Simulation summary

Crystal	Symmetry	Case	Functional	Result
InAl3Sb4	Cm	(010) surface, 8.9 Å film	HSE06	mean distance to the nearest neighbour 2.677 Å; distance between the film's outermost nuclei 7.464 Å; shortest distance between two atoms 2.640 Å
BaGaAl	P-6m2	(11-20) surface, 17.7 Å film	r2SCAN	mean distance to the nearest neighbour 2.872 Å; distance between the film's outermost nuclei 15.89 Å; shortest distance between two atoms 2.460 Å
calcium vanadium oxide Ca$_2$VO$_4$	-	(010) slab, about 14 Å thick, orientation given in the ordered crystal's axes, with strontium in place of the outermost calcium	PBEsol	mean distance to the nearest neighbour 2.028 Å; height between the outermost atoms 12.62 Å; distance from a replaced site to the nearest atom of the rest of the film 2.275 Å
PbSnSSe	Pm	nanosheet, 2 layers thick	r2SCAN+rVV10	mean distance to the nearest neighbour 2.710 Å; height between the outermost atoms 20.38 Å; mean spacing of the layers 11.63 Å
Sr-Cu-Ga compound SrCu$_4$Ga$_4$	I4/m	(101) surface plane, d$_{slab}$ = 7.9 Å	r2SCAN	mean distance to the nearest neighbour 2.465 Å; distance between the film's outermost nuclei 6.870 Å; shortest distance between two atoms 2.361 Å
(100)-oriented perovskite calcium hafnium sulfide surface	-	d$_{slab}$ = 13.9 Å	HSE06	mean distance to the nearest neighbour 2.517 Å; distance between the film's outermost nuclei 12.85 Å; shortest distance between two atoms 2.346 Å
As2SSe2	R-3m	sheet, 2 layers	HSE06+D3	mean distance to the nearest neighbour 2.601 Å; height between the outermost atoms 15.45 Å; mean spacing of the layers 9.270 Å
Ti-Pt compound Ti$_3$Pt$_5$	P4/mmm	(110) surface plane, d$_{slab}$ = 7.0 Å	r2SCAN	mean distance to the nearest neighbour 2.597 Å; distance between the film's outermost nuclei 4.610 Å; shortest distance between two atoms 2.545 Å
Pt-Cu-Al compound PtCu$_2$Al	C2/m	(010) surface plane, d$_{slab}$ = 6.9 Å	r2SCAN	mean distance to the nearest neighbour 2.496 Å; distance between the film's outermost nuclei 5.601 Å; shortest distance between two atoms 2.452 Å
Nb$_2$Sn$_3$S$_7$Se$_3$	Cm	nanosheet, 1-layer	r2SCAN+D3(BJ)	mean distance to the nearest neighbour 2.518 Å; height between the outermost atoms 3.572 Å; lattice constant a 3.606 Å; lattice constant b 32.78 Å
barium gadolinium palladium oxide BaGd$_2$PdO$_5$	P4/mbm	(101) surface plane, d$_{slab}$ = 8.7 Å	PBEsol	mean distance to the nearest neighbour 2.152 Å; distance between the film's outermost nuclei 7.869 Å; shortest distance between two atoms 1.927 Å
Ir-Co-Al compound Ir$_5$CoAl$_4$	-	(110) slab, roughly 8 Å in thickness, outermost Co sites occupied by Rh	PBEsol	mean distance to the nearest neighbour 2.522 Å; height between the outermost atoms 6.685 Å; distance from a replaced site to the nearest atom of the rest of the film 2.614 Å